Simulation summary

PBE predicts that tetragonal CaZnO2 (P-4m2) has a lowest optical phonon frequency at Γ (imaginary shown as negative) of 102.8 1/cm.

PBE gives a two-dimensional (2D) nanosheet of AsSbSeTe2 (remark: doubtful) an ionization potential (IP) of 5.50 eV.

PBE gives hexagonal NbC (P-6m2) an electronic DOS in a window of about ±0.2 eV centered on the Fermi energy of 0.834 states/eV per atom, an avg. Fermi velocity vF of 3.597 10⁵ m/s, an unscreened plasma energy averaged over polarisation directions of 5.347 eV, an intraband plasma energy for polarisation parallel to the basal plane of 5.521 eV, a c-axis Drude plasma frequency of 4.981 eV and an orientationally averaged ρλ figure of merit of 7.120 10⁻¹⁶ Ω m².

PBEsol gives cubic RhRuZn2 (Fm-3m) a lowest optical phonon frequency at Γ (imaginary shown as negative) of 143.3 1/cm.

MACE-MPA-0 (machine-learned potential) predicts that trigonal RuNi2Co3 (P3m1) has an atomic volume of 11.5 Å^3/atom.

PBE0 predicts that trigonal GaYSb2 (P3m1) has a calculated bandgap of 1.22 eV.

PBEsol predicts that orthorhombic TaNi3 (Pmmn) (+1.5% uniaxial deformation along [001], cell otherwise fixed) has an electronic DOS in a window of about ±0.2 eV centered on the Fermi energy of 0.637 states/eV per atom.

MACE-MPA-0 (machine-learned potential) predicts that tetragonal ordered Ga0.5Al0.5N (I4_1/amd) has a structural energy difference relative to the P2/m form of -5.02 meV/atom.

PET-OMAD-S (machine-learned potential) predicts that cubic BiSe (F-43m) (remark: doubtful: it includes the strain energy of another functional's geometry) has a structural energy difference relative to the P-3m1 form of 480.9 meV/atom.

PBE predicts that orthorhombic Sr6SiGeO2 (Pmma) (+2.4% biaxial (001) strain at constant perpendicular cell length) has an average distance from each atom to its closest neighbor of 2.727 Å, a shortest Ge nearest-neighbour distance of 3.190 Å and a distance from Ge to its farthest first-shell neighbor of 3.357 Å.

PBEsol gives rhombohedral InGaO3 (R3c) (+3% biaxial (0001) strain at constant perpendicular cell length) (remark: doubtful) a mean electronic dielectric constant ε∞ of 5.228 and a direction-averaged n(0) of 2.286.

LDA gives trigonal HfSeS (P-3m1) (-1.5% equibiaxial strain in (0001)) an energy difference ΔE with respect to the unstrained lattice of 5.022 meV/atom and an average of the two in-plane principal stresses (tension taken as positive) of -2.372 GPa.

r²SCAN gives rhombohedral In2Al3P2As3 (R3m) (2 GPa) a calculated Eg (direct) of 1.495 eV.

r2SCAN+D3(BJ) predicts that hexagonal CdIn2GeO6 (P-6m2) has a ΔHf of -1.52 eV/atom.

PET-MAD-S 1.6 (machine-learned potential) gives orthorhombic ordered TiSi0.5Ge0.5 (Pmmm) (-1.5% equibiaxial strain in (001)) an atomic volume of 14.9 Å^3/atom.

PBEsol gives tetragonal BaSrZrTiO6 (P4/n) a me* of 0.61 m0.

PET-MAD-S 1.6 (machine-learned potential) gives hexagonal TaMo3As4 (P-6m2) (+2% [0001] uniaxial strain) an energy difference ΔE with respect to the unstrained lattice of 7.143 meV/atom and a longitudinal stress in uniaxial tension (+) or compression (−) of 7.016 GPa.

optB86b-vdW predicts that Li2IrZn (F-43m) has a lowest optical phonon frequency at Γ (imaginary shown as negative) of 160.7 1/cm.

PET-OMAD-S+D3(BJ) (machine-learned potential) predicts that rhombohedral NaLiTaVO6 (R3) (+2.4% equibiaxial strain in (11-20)) has an atomic volume of 10.7 Å^3/atom.

LDA predicts that a sheet of CdPb3O4 (remark: doubtful) has an E_vac − E_CBM of 2.86 eV.

rVV10 gives hexagonal NbMo2TaS8 (P-6m2) (remark: doubtful) an electronic DOS in a window of about ±0.4 eV centered on the Fermi energy of 0.347 states/eV per atom.

MACE-MPA-0 (machine-learned potential) predicts that orthorhombic AlW7 (Cmmm) has a Voigt–Reuss–Hill shear modulus of 117.1 GPa, an aggregate Young's modulus Y (VRH) of 312.6 GPa, a Hill-averaged Poisson ratio of 0.335, an aggregate compressional wave velocity VP of 5.232 km s⁻¹, a polycrystalline transverse sound velocity of 2.606 km s⁻¹ and an elastic Debye temperature θD of 346.8 K.

WC gives orthorhombic Cs4HFI2 (Cmmm) an atomic volume of 39.3 Å^3/atom.

PBEsol predicts that NiMo (P4/mmm) has an atomic volume of 12.7 Å^3/atom.